Computed values

PBE run on trigonal AlSb₂Sc (space group P3m1, #156) finished: calculated direct band gap = 1.184 eV
LAK run on cubic GeO₃Ti finished: calculated direct band gap = 2.616 eV
HSE06@PBE run on spinel N₄Sn₃ (remark: doubtful: the result may owe much to the strain of another method's geometry) finished: calculated direct band gap = 1.921 eV; vs lab value: band gap = 1.55 eV (γ, spinel)
PBE0@PBE run on trigonal GeO₈Si₂Zr (space group P3m1, #156) finished: calculated direct band gap = 6.699 eV